Simulation summary

When orthorhombic MoWNb (Fmm2, orthorhombic) is calculated with r²SCAN, the NN W–Mo separation is 2.70 Å and the NN Nb–Nb separation is 2.78 Å.
We ran r²SCAN on orthorhombic CuPt6Co5 (Cmmm, orthorhombic) and found that its NN Co–Co separation is 2.58 Å, its NN Co–Pt separation is 2.62 Å and its NN Pt–Cu separation is 2.62 Å.
When rhombohedral NpPt3Rb2O12 (R-3m, rhombohedral) is calculated with r²SCAN, the NN Pt–O separation is 1.95 Å, the NN Np–O separation is 2.00 Å and the NN Rb–O separation is 2.99 Å.
We ran r²SCAN on monoclinic Zn4AuCu (C2/m, monoclinic) and found that its NN Zn–Zn separation is 2.65 Å, its NN Cu–Zn separation is 2.67 Å and its NN Au–Zn separation is 2.68 Å.
When triclinic C12H12O2S (P1, triclinic) is calculated with r2SCAN+rVV10, the NN C–H separation is 1.08 Å, the NN C–O separation is 1.22 Å, the NN C–C separation is 1.34 Å and the NN C–S separation is 1.82 Å.
When tetragonal Pt5Co4 (I4/mmm, tetragonal) is calculated with r²SCAN, the NN Co–Co separation is 2.53 Å, the NN Co–Pt separation is 2.63 Å and the NN Pt–Pt separation is 2.63 Å.
We ran r²SCAN on cubic PtTi3N (Pm-3m, cubic) and found that its NN Ti–N separation is 2.04 Å and its NN Ti–Pt separation is 2.88 Å.
We ran r2SCAN+rVV10 on monoclinic IOCl (P2_1/c, monoclinic) and found that its NN I–O separation is 1.91 Å and its NN I–Cl separation is 2.51 Å.